First-principles data

1. Ag4TiS4 (I-42m): r²SCAN shifted to the HSE06 gap refractive index at 589 nm (across c) 2.91, refractive index at 589 nm (along c) 2.83
2. CsIn2PuBr6 (P1): r²SCAN+rVV10 shifted to the HSE06 gap refractive index at 589 nm (at 9° from b) 1.93, refractive index at 589 nm (at 28° from a) 1.99, refractive index at 589 nm (nearly perpendicular to the ab plane) 2.00
3. C24H8 (Cmc21): r²SCAN+rVV10 shifted to the HSE06 gap refractive index at 589 nm (along a) 3.91, refractive index at 589 nm (along b) 2.35, refractive index at 589 nm (along c) 3.82
4. AmGe(PO4)2 (C2/m): r²SCAN shifted to the HSE06 gap refractive index at 589 nm (along b) 1.89, refractive index at 589 nm (at 34° from a) 1.89, refractive index at 589 nm (at 29° from c) 2.09
5. C8H16MnN6O8 (P21/c): r²SCAN+rVV10 shifted to the HSE06 gap refractive index at 589 nm (at 6° from c) 1.45, refractive index at 589 nm (along b) 1.68, refractive index at 589 nm (nearly perpendicular to the bc plane) 1.81
6. ordered Cs0.5K0.5AuSe (Amm2): r²SCAN+rVV10 shifted to the HSE06 gap refractive index at 589 nm (along a) 2.53, refractive index at 589 nm (along b) 2.07, refractive index at 589 nm (along c) 2.44
7. Fe3Pu(BO3)4 (C2): r²SCAN+U shifted to the HSE06 gap refractive index at 589 nm (at 3° from a) 1.97, refractive index at 589 nm (along b) 2.14, refractive index at 589 nm (nearly perpendicular to the ab plane) 2.14
8. Ba2NF (R-3m): r²SCAN shifted to the HSE06 gap refractive index at 589 nm (across c) 2.47, refractive index at 589 nm (along c) 2.37
9. NbVO4 (C2/c): r²SCAN+U shifted to the HSE06 gap refractive index at 589 nm (along b) 2.51, refractive index at 589 nm (at 7° from c) 2.69, refractive index at 589 nm (nearly perpendicular to the bc plane) 2.82
10. K2B4O7 (P-1): r²SCAN shifted to the HSE06 gap refractive index at 589 nm (nearly perpendicular to the ac plane) 1.54, refractive index at 589 nm (at 12° from a) 1.55, refractive index at 589 nm (nearly perpendicular to the ab plane) 1.57
11. PbY2NpO8 (Cmmm): r²SCAN shifted to the HSE06 gap refractive index at 589 nm (along a) 2.20, refractive index at 589 nm (along b) 2.00, refractive index at 589 nm (along c) 2.20
12. C17H17N3 (P-1): r²SCAN+rVV10 shifted to the HSE06 gap refractive index at 589 nm (at 38° from c) 1.70, refractive index at 589 nm (at 27° from a) 1.81, refractive index at 589 nm (at 53° from b) 1.98